Computed values

At the DD-RSH-CAM with spin-orbit coupling level, Al2GeTe (I-42d, No. 122) shows a calculated excess of the smallest direct bandgap over the fundamental bandgap at the DD-RSH-CAM level of 0.00 eV.
According to r²SCAN+rVV10, Ba3Zr2S7 (I4/mmm) has a formation energy per atom of -2.2 eV atom⁻¹.
According to DFT (r2SCAN), ordered Ta0.5Nb0.5CuAl (Amm2, No. 38) has a bulk modulus of 177 GPa.
At the GLLB-SC level, Ta2Ni3S8 (Pbam, No. 55) shows a calculated ΔEg (smallest vertical gap minus band gap, GLLB-SC) of 0.09 eV.
According to the Boltzmann equation for a metal (r²SCAN, scaled by Ziman's formula, with PBEsol's spin-orbit correction), TlZr3N2 (P63/mmc, No. 194) has a resistivity due to phonon scattering at 77 K, calculated with Ziman's formula of 11.94 μΩ·cm.
At the r²SCAN+rVV10 level, GeSb4Se7 (P-3m1, No. 164) shows a formation energy per atom of -0.3 eV atom⁻¹.
According to DFT (r2SCAN), Zr3ZnO (131) (Cmcm, No. 63) has a surface energy of 1.8 J/m².
At the DFT (r2SCAN) level, Mg5Al2Te8 (100) (I-4m2, No. 119) shows a surface energy of 0.3 J/m².